Simulation summary

Compound, Space group, Case, Theory, Result
tetragonal lanthanum nickel gallium carbide La2NiGaC, P4/mmm, -, r2SCAN+rVV10, density of states within about 0.2 eV of the Fermi level 0.797 states/eV per atom
cubic intermetallic V3W5, Im-3m, under biaxial strain of +1.5% in the (110) plane, HSE06, "density of states within about 0.2 eV of the Fermi level 0.517 states/eV per atom; energy relative to the unstrained cell 5.629 meV/atom; mean in-plane stress, positive in tension 3.968 GPa"
Ti4IrZn, P4/mmm, -, LDA, density of states within about 0.2 eV of the Fermi level 0.673 states/eV per atom
cubic intermetallic MnPd2Pb, Fm-3m, "+2.4% equibiaxial strain in (001), other strain components zero", HSE06, "density of states within about 0.2 eV of the Fermi level 0.364 states/eV per atom; spin polarisation near the Fermi level 0.62 %; largest spin moment on one atom 4.633 μB; energy relative to the unstrained cell 12.93 meV/atom; mean in-plane stress, positive in tension 4.479 GPa"
B2 ruthenium monosilicide, -, +3.38% [110]/[001] shear strain, PBEsol, density of states within about 0.2 eV of the Fermi level 0.108 states/eV per atom; energy relative to the unstrained cell 3.921 meV/atom; shear stress 3.066 GPa
CoNiSi2, Pmc21, -, WC, density of states within about 0.2 eV of the Fermi level 0.321 states/eV per atom
RuRhAl2, P4/mmm, -, PBEsol, density of states within about 0.2 eV of the Fermi level 0.451 states/eV per atom; mean Fermi velocity 5.380 10⁵ m/s; shear modulus (Hill average) 123.0 GPa; Young's modulus (Hill average) 310.5 GPa; elastic constant C11 382.1 GPa; elastic constant C12 131.0 GPa
Ag2PtCuAl2, C2, -, HSE03+SOC, density of states within about 0.2 eV of the Fermi level 0.315 states/eV per atom